{"formula": "VNiAs", "sg": "Pnma", "xc": "r2SCAN", "ρλ along the worst axis [×10⁻¹⁶ Ω m²]": 144}
{"formula": "BiNiO3", "sg": "P-1", "xc": "r²SCAN+U", "effective mass of electrons at an angle of 21° to the crystallographic a axis [m0]": 1.2, "electron m* at 10° relative to the a–b plane normal [m0]": 1.6, "effective mass of electrons (22° from the normal to the a–c plane) [m0]": 2.8}